{"compound": "hexagonal ScHf (0001) surface", "space_group": "No. 187", "method": "PBEsol", "surface energy [J/m²]": 1.67}
{"compound": "rhombohedral CdIn4P4Se (11-23) surface", "space_group": "No. 160", "method": "r2SCAN", "remark": "may be polar", "surface energy [J/m²]": 0.79}
{"compound": "tetragonal Mn2Ga3 (210) surface", "space_group": "No. 83", "method": "r2SCAN", "surface energy [J/m²]": 1.13}
{"compound": "rhombohedral AgSn4Se8 (10-17) surface", "space_group": "No. 166", "method": "RPBE", "surface energy [J/m²]": 0.13}
{"compound": "N2S3O5", "space_group": "P21/c", "system": "(120) surface", "method": "r²SCAN+rVV10", "surface energy [J/m²]": 0.17}
{"compound": "rhombohedral Y18Cu6ZrSi5S42 (0001) surface", "space_group": "No. 146", "method": "r2SCAN", "remark": "may be polar", "surface energy [J/m²]": 0.83}
{"compound": "Cs2GeO2", "space_group": "P-1", "system": "(010) surface", "method": "r²SCAN+rVV10", "surface energy [J/m²]": 0.26}
{"compound": "Er2CoAl4Ge2", "space_group": "I4/mmm", "system": "(001) surface, no spin", "method": "r2SCAN", "surface energy [J/m²]": 1.05}
{"compound": "tetragonal CaIr2Ge2 (001) surface", "space_group": "No. 139", "method": "r2SCAN", "surface energy [J/m²]": 1.03}
{"compound": "orthorhombic ordered Hg0.75Cd0.25Se (110) surface", "space_group": "No. 31", "method": "r²SCAN+rVV10", "surface energy [J/m²]": 0.27}
{"compound": "rhombohedral Na6PdSn2 (01-12) surface", "space_group": "No. 166", "method": "LDA", "surface energy [J/m²]": 0.40}
{"compound": "Li3AgZn", "space_group": "P21/m", "system": "(112) surface", "method": "r2SCAN", "surface energy [J/m²]": 0.75}